Simulation summary

| formula | symmetry | theory | wave-like tunneling fraction of the lattice thermal conductivity at 300 K from the Boltzmann transport equation with r2SCAN [%] | highest-to-lowest directional ratio of lattice thermal conductivity κl at 300 K obtained by solving the BTE with r2SCAN force constants | lattice contribution to the thermal conductivity along the least conducting axis at 300 K, calculated by solving the BTE with the r²SCAN functional [W/m-K] | ⟨Γ/ω⟩ (phonon BTE, r2SCAN, 300 K) [%] | average lattice thermal conductivity at 300 K from the Boltzmann transport equation with r2SCAN [W/m-K] |
|---|---|---|---|---|---|---|---|
| indium gallium zinc oxide | R3m | Boltzmann equation in r2SCAN | 0.99 | 1.51 | 16.74 | 1.37 | 22.46 |